Computed values

HISS gives the (100) surface of WP2 (Cmc21) (9.5 Å film) an E_vac − EF of 4.95 eV. hybrid DFT (HSE06) gives a neutral Mg antisite on the Zr site (site 2 of 2) in MgZr4InC2 (#187) (32-atom simulation cell) a density of states within about 0.4 eV of the Fermi energy of 0.401 states/eV per atom.